First-principles data

- Ti2AlC (P63/mmc), Be on C's site: r2SCAN meta-GGA (remark: not checked against measurements) solution energy of Be relative to bulk Be and diamond 4.53 eV